clean Cu(111), O atom (in C5CrO5; bonded to C; one of 5 alike) of reacted Cr(CO)6 (split into C5CrO5 (on Cu) and CO (on Cu)), 1.14 nm⁻² coverage by PBEsol ΔSCF on r2SCAN+rVV10 geometries (remark: its lab check passed, but had no case like this; other products may be lower) -> O 1s core-electron binding energy (CEBE) from EF on a scale anchored to one measured line 532.19 eV
(0001) surface of β-Si₃N₄ with NH₂ and NH coverages of 6.0 and 6.0 nm⁻², O atom (in C5MoO5; bonded to C; 2.7 Å above the adsorbate-free surface's top heavy atom; one of 4 alike) of the adsorbed product of the step Mo(CO)6 → Mo(CO)5* + CO, 0.67 nm⁻² coverage by HSE06 ΔSCF on r2SCAN+rVV10 geometries (remark: its lab check passed, but had no case like this; the product may have lower forms) -> oxygen 1s ionisation energy referred to the adsorbate-free surface's vacuum level after calibration against a single measured line 537.32 eV
gaseous nitric acid (HNO3), O atom (bonded to N; one of 2 alike), free molecule by HSE06 ΔSCF on r2SCAN+rVV10 geometries -> EB(O 1s) (E_vac = 0, calibrated to one experimental line) 540.56 eV, O 1s chemical shift referenced to the oxygen atom bonded to 2 H in the free H₂O molecule 0.66 eV
hydroxylated anatase TiO₂ (001) facet with 4.7 singly coordinated OH groups per nm², surface O atom (bonded to Ti, and to Ti of the adsorbate; 0.2 Å below the adsorbate-free surface's top heavy atom) beside the adsorbed product of the step O-H* + Ti(OiPr)4 → O-Ti(OiPr)3* + iPrOH, 0.78 nm⁻² coverage by r2SCAN ΔSCF on r2SCAN+rVV10 geometries (remark: its lab check passed, but had no case like this; the real surface's full reconstruction is left out; the product may have lower forms) -> oxygen 1s ionisation energy referred to the adsorbate-free surface's vacuum level after calibration against a single measured line 535.26 eV, XPS chemical shift of O 1s from the substrate component -0.39 eV, ΔBE_initial(O 1s) vs. substrate peak -0.62 eV, relaxation contribution to the O 1s chemical shift with respect to the substrate peak 0.23 eV
Mo(110)-(2×1) with 0.5 ML of O in threefold hollow sites, O atom (bonded to H and C; donating an H bond to O) of intact adsorbed CF3COOH, 0.89 nm⁻² coverage by RPBE ΔSCF on r2SCAN+rVV10 geometries (remark: its lab check passed, but had no case like this; at best metastable, as a reacted form is lower) -> O 1s core-electron binding energy (CEBE) from EF on a scale anchored to one measured line 533.05 eV
α-cristobalite SiO₂(101) surface with 4.9 single silanol groups per nm², O atom (in C10H18HfNO; bonded to C and Hf; accepting an H bond from O) of the adsorbed product of the step O-Hf(C5H5)(NMe2)2* + iPrOH → O-Hf(C5H5)(NMe2)(OiPr)* + HNMe2 (earlier: HfCp(NMe2)3 binds at O-H and loses NMe2 as HNMe2), 0.61 nm⁻² coverage by r2SCAN ΔSCF on r2SCAN+rVV10 geometries (remark: its lab check passed, but had no case like this; the product may have lower forms) -> oxygen 1s ionisation energy referred to the adsorbate-free surface's vacuum level after calibration against a single measured line 536.87 eV, XPS chemical shift of O 1s from the substrate component -1.10 eV, ΔBE_initial(O 1s) vs. substrate peak -0.26 eV, relaxation contribution to the O 1s chemical shift with respect to the substrate peak -0.84 eV
uncovered (100) face of Si₀.₅Ge₀.₅, reconstructed into asymmetric dimers with primitive (2×2) periodicity, O atom (bonded to H and C) of intact adsorbed acetic acid, 0.82 nm⁻² coverage by HSE06 ΔSCF on r2SCAN+rVV10 geometries (remark: one random arrangement of the alloy; less sure, as electrons probably drifted into a level that the hole pulls down) -> oxygen 1s ionisation energy referred to the adsorbate-free surface's vacuum level after calibration against a single measured line 539.02 eV
bare amorphous Al₂O₃ substrate, surface O atom (bonded to 2 Al; 1.2 Å below the surface's top heavy atom; one of 4 alike) by HSE06 ΔSCF on r2SCAN+rVV10 geometries (remark: one small patch, and a learned potential made the glass) -> EB(O 1s) (E_vac = 0, calibrated to one experimental line) 535.77 eV, XPS chemical shift of O 1s from the substrate component -1.05 eV
amorphous Ta2O5 between TiN(001) electrodes, O atom (bonded to 3 Ta at 1.97 to 2.75 Å and 1 Ti at 2.07 Å; 2.1 Å into the amorphous Ta2O5 from the electrode's outer plane) in a stack by LAK ΔSCF on r2SCAN geometries (remark: atoms' shifts narrowly missed their lab check; one small model of the interface; the oxide's binding energies are probably too high) -> BE(O 1s) from the Fermi level after calibration against a single measured line 530.76 eV
OH/H-terminated Ge(100)-(2×1) (one of each per dimer, all OH on the same side of the dimer row), surface O atom (bonded to H and Ge, and to Hf of the adsorbate; 0.1 Å above the adsorbate-free surface's top heavy atom) beside the adsorbed product of the step O-H* + HfCl4 → O-HfCl3* + HCl, 0.78 nm⁻² coverage by HSE06 ΔSCF on r2SCAN+rVV10 geometries (remark: its lab check passed, but had no case like this; the product may have lower forms) -> oxygen 1s ionisation energy referred to the adsorbate-free surface's vacuum level after calibration against a single measured line 537.04 eV
pristine RuAl (110) facet, O atom (in C2H5O; bonded to C, and to Al and Ru of the surface) of reacted Si(OEt)4 (split into C6H15O3Si (on Al and Ru) and C2H5O (on Al and Ru)), 1.00 nm⁻² coverage by RPBE ΔSCF on r2SCAN+rVV10 geometries (remark: its lab check passed, but had no case like this; other products may be lower) -> O 1s core-electron binding energy (CEBE) from EF on a scale anchored to one measured line 531.15 eV
bare C54-TiSi2(001), O atom (in ClMoO2; bonded to Mo, and to Ti of the surface) of reacted MoO2Cl2 (split into ClMoO2 (on Si and Ti) and Cl (on Ti)), coverage 0.64 per nm² by r2SCAN ΔSCF on r2SCAN+rVV10 geometries (remark: its lab check passed, but had no case like this; the thin slab distorts; the surface is metastable, as it has a lower form; other products may be lower) -> O 1s core-electron binding energy (CEBE) from EF on a scale anchored to one measured line 530.05 eV
non-crystalline HfO₂ confined between the (001) faces of two Ti₃AlC electrodes, O atom (bonded to 1 Al at 1.87 Å and 2 Hf at 2.10 to 2.11 Å; bonded to the added Al; 2.0 Å into the amorphous HfO2 from the electrode's outer plane) at Al on Ti's site (in the electrode's outer plane) in a stack by LAK ΔSCF on r2SCAN geometries (remark: atoms' shifts narrowly missed their lab check; one small model of the interface; the stack's own moments are left out; the oxide's binding energies are probably too high) -> BE(O 1s) from the Fermi level after calibration against a single measured line 531.37 eV
monoclinic HfO₂(010) sandwiched between TiN(001) electrodes with an excess of 3.7 O atoms/nm², O atom (bonded to 3 Hf at 2.00 to 2.13 Å; 2.8 Å from the defect's centre; 4.2 Å into the monoclinic HfO2(010) from the electrode's outer plane) at F on O's site (2.0 Å into the monoclinic HfO2(010) from the electrode's outer plane) in a stack by PBEsol ΔSCF on r2SCAN geometries (remark: atoms' shifts narrowly missed their lab check; one small model of the interface; the oxide's binding energies are probably too high) -> BE(O 1s) from the Fermi level after calibration against a single measured line 530.84 eV
clean Ru(0001), O atom (in MoO2; bonded to Mo, and to Ru of the surface) of the adsorbed product of the step MoO2Cl* → MoO2* + Cl* (earlier: MoO2Cl2 dissociates at its bond to Cl), 0.99 nm⁻² coverage by PBEsol ΔSCF on r2SCAN+rVV10 geometries (remark: its lab check passed, but had no case like this; the product may have lower forms) -> O 1s core-electron binding energy (CEBE) from EF on a scale anchored to one measured line 529.69 eV
HfO₂(-111) (monoclinic, hydroxylated, 2.3 terminal OH nm⁻² + 2.3 bridging OH nm⁻²), O atom (bonded to Mo) of intact adsorbed MoO2Cl2, 0.76 nm⁻² coverage by PBEsol ΔSCF on r2SCAN+rVV10 geometries (remark: its lab check passed, but had no case like this) -> oxygen 1s ionisation energy referred to the adsorbate-free surface's vacuum level after calibration against a single measured line 536.00 eV, XPS chemical shift of O 1s from the substrate component 0.65 eV
metal-insulator-metal stack (monoclinic HfO₂(001), TaC(001) electrodes), mean line of the regular O atoms 3 to 5.5 Å from the metal in the monoclinic HfO2(001) in a stack by r2SCAN ΔSCF (remark: one small model of the interface; the oxide's binding energies are probably too high) -> BE(O 1s) from the Fermi level after calibration against a single measured line 531.59 eV
pristine MgO (100) facet, O atom (bonded to H and C) of intact adsorbed acetic acid, 0.71 nm⁻² coverage by PBEsol ΔSCF on r2SCAN+rVV10 geometries (remark: at best metastable, as a reacted form is lower; less sure, as electrons probably drifted into a level that the hole pulls down) -> oxygen 1s ionisation energy referred to the adsorbate-free surface's vacuum level after calibration against a single measured line 539.91 eV, XPS chemical shift of O 1s from the substrate component 5.87 eV
pristine NiAl (110) facet, O atom (bonded to H and O) of intact adsorbed H2O2, 1.08 nm⁻² coverage by PBEsol ΔSCF on r2SCAN+rVV10 geometries (remark: its lab check passed, but had no case like this; at best metastable, as a reacted form is lower) -> O 1s core-electron binding energy (CEBE) from EF on a scale anchored to one measured line 531.59 eV
clean Ir(111), O atom (bonded to C, and to Ir of the surface) of intact adsorbed CF3COOH, 0.98 nm⁻² coverage by r2SCAN ΔSCF on r2SCAN+rVV10 geometries (remark: its lab check passed, but had no case like this) -> O 1s core-electron binding energy (CEBE) from EF on a scale anchored to one measured line 530.24 eV
amorphous InGaZnO4 with 6.9 OH per nm², O atom (in C6H15O3Si; bonded to C and Si) of the adsorbed product of the step O-H* + Si(OEt)4 → O-Si(OEt)3* + EtOH, coverage 0.86 per nm² by PBEsol ΔSCF on r2SCAN+rVV10 geometries (remark: its lab check passed, but had no case like this; one small patch, and a learned potential made the glass; the surface is metastable, as it has a lower form; the product may have lower forms) -> oxygen 1s ionisation energy referred to the adsorbate-free surface's vacuum level after calibration against a single measured line 536.86 eV, XPS chemical shift of O 1s from the substrate component 2.22 eV
hydroxyl-covered wurtzite-type ZnO(0001) bearing 5.6 bridge-bonded OH groups per square nanometer, surface O atom (bonded to 3 Zn, and to In of the adsorbate; 0.1 Å below the adsorbate-free surface's top heavy atom) beside the adsorbed product of the step O-H* + InMe3 → O-InMe2* + CH4, 0.92 nm⁻² coverage by r2SCAN ΔSCF on r2SCAN+rVV10 geometries (remark: its lab check passed, but had no case like this; the slab has an unscreened polarization field; the slab's own field lowers the top's lines by roughly 0.2 eV against the substrate's; the product may have lower forms) -> oxygen 1s ionisation energy referred to the adsorbate-free surface's vacuum level after calibration against a single measured line 532.39 eV, XPS chemical shift of O 1s from the substrate component -0.89 eV, ΔBE_initial(O 1s) vs. substrate peak -0.75 eV
amorphous Al₂O₃ film with W(110) top and bottom electrodes and 6.2 × 10¹⁴ cm⁻² of extra oxygen, O atom (bonded to 1 Al at 1.80 Å and 2 W at 2.04 to 2.05 Å; 1.7 Å into the amorphous Al2O3 from the electrode's outer plane) in a stack by r2SCAN ΔSCF (remark: atoms' shifts narrowly missed their lab check; one small model of the interface; the stack has a lower, rebuilt form; the oxide's binding energies are probably too high) -> BE(O 1s) from the Fermi level after calibration against a single measured line 530.73 eV
clean W(110), O atom (bonded to 3 W of the surface) of reacted NO (split into N (on W) and O (on W)), 0.88 nm⁻² coverage by RPBE ΔSCF on r2SCAN+rVV10 geometries (remark: its lab check passed, but had no case like this; other products may be lower) -> O 1s core-electron binding energy (CEBE) from EF on a scale anchored to one measured line 530.64 eV